According to r²SCAN+rVV10 shifted to the HSE06 gap, BiCsTe3Zn (space group Cmcm, no. 63) has an index of refraction along a at a wavelength of 589 nm of 4.03, a real part of the refractive index for E ∥ b at 589 nm of 3.32 and an index of refraction for c-polarized light (589 nm) of 3.54.